{"formula": "ZnBe3Te4", "sg": "P-43m", "xc": "r2SCAN", "elastic shear modulus [GPa]": 37, "Young modulus [GPa]": 90}
{"formula": "SrCa", "sg": "P-6m2, #187", "xc": "r2SCAN", "crystallographic density Dx [g/cm³]": 2.12, "E_coh per atom [eV atom⁻¹]": 1.90}
{"formula": "Zn(0001) on a B-type pentoxide-structured Ta2O5(110) substrate", "xc": "r2SCAN+rVV10", "remark": "this method failed a lab check: a work of adhesion's change between two substrates", "work of separation [J m-2]": 0.770, "adhesion energy Wad (capped at twice the metal's surface energy) [J m-2]": 0.767, "equilibrium wetting angle θeq [deg]": 70.8}
{"formula": "Nb3Au(100)/Pd7Se2(10-1) interface", "xc": "r2SCAN+rVV10", "work of separation [J m-2]": 3.98, "shortest nearest-neighbour distance across the interface [Å]": 2.58, "junction contact potential [eV]": -1.05}
{"formula": "Laves phase Ti2Ni3Si", "xc": "r2SCAN", "bulk modulus B [GPa]": 198}
{"formula": "Na(100)/CoGa3(001) interface", "xc": "r2SCAN+rVV10", "work of separation [J m-2]": 1.49, "shortest nearest-neighbour distance across the interface [Å]": 2.85, "junction contact potential [eV]": -1.96}
{"formula": "ZrC(100)/Ti(10-10) interface", "xc": "r2SCAN+rVV10", "work of separation [J m-2]": 3.41, "shortest nearest-neighbour distance across the interface [Å]": 2.12, "junction contact potential [eV]": 0.152}
{"formula": "CuPd(110) on a M′-fergusonite-structured YTaO4(010) substrate", "xc": "r2SCAN+rVV10", "remark": "this method failed a lab check: a work of adhesion's change between two substrates", "work of separation [J m-2]": 0.810, "adhesion energy Wad (capped at twice the metal's surface energy) [J m-2]": 0.815, "equilibrium wetting angle θeq [deg]": 126}
{"formula": "RbF(100)/Si(100) interface, fit 2", "xc": "r2SCAN+rVV10", "work of separation [J m-2]": 0.481, "shortest nearest-neighbour distance across the interface [Å]": 1.71, "interfacial dipole [eV]": -2.46}
{"formula": "C2/m NbAs2(001) on Pm-3m TiIr3(110)", "xc": "r2SCAN+rVV10", "work of separation [J m-2]": 4.20, "shortest nearest-neighbour distance across the interface [Å]": 2.39, "junction contact potential [eV]": -0.709}
{"formula": "Rh(001) on a wurtzite-structured ZnO(10−10) substrate", "xc": "r2SCAN+rVV10", "remark": "this method failed a lab check: a work of adhesion's change between two substrates", "work of separation [J m-2]": 2.24, "adhesion energy Wad (capped at twice the metal's surface energy) [J m-2]": 2.24, "equilibrium wetting angle θeq [deg]": 106}
{"formula": "Fm-3m SnF3(100) on F-43m TbNiSb(100)", "xc": "r2SCAN+rVV10", "work of separation [J m-2]": 1.03, "shortest nearest-neighbour distance across the interface [Å]": 2.26, "interfacial dipole [eV]": 0.987}